crystal, space group, case, functional, remark, result
tetragonal Ir₂Co₄AlGa₅, I4/mmm, -, optPBE-vdW, -, mean atomic volume 12.8 Å3/atom
orthorhombic V₂Rh₃, Immm, under 16 GPa, AM05, -, mean atomic volume 12.6 Å3/atom
hexagonal Hf₂PbN, P6₃/mmc, -, r²SCAN, -, E_form -0.95 eV atom⁻¹
MgB2GeO6, R-3, +3% biaxial strain in the (11-20) plane, HISS+SOC, -, computed bandgap energy 7.37 eV
Ag2SiS3, Cmc21, -, PBEsol, -, mean atomic volume 20.5 Å3/atom
tetragonal YPt₂Li, I4/mmm, -, PBEsol, -, DOS within ~0.2 eV of E_F 0.408 states/eV per atom; mean Fermi velocity ⟨v_F⟩ 6.248 10⁵ m/s; polycrystalline shear modulus in the Voigt-Reuss-Hill approximation 31.98 GPa; E_VRH 87.72 GPa; c11 141.4 GPa; c12 80.83 GPa
tetragonal HfAgGa₂, P4/mmm, -, r²SCAN, doubtful, mean Fermi velocity ⟨v_F⟩ 7.572 10⁵ m/s
tetragonal LuCoPO, P4/nmm, -1.5% (001) biaxial strain, LDA, -, computed bandgap energy 0.00 eV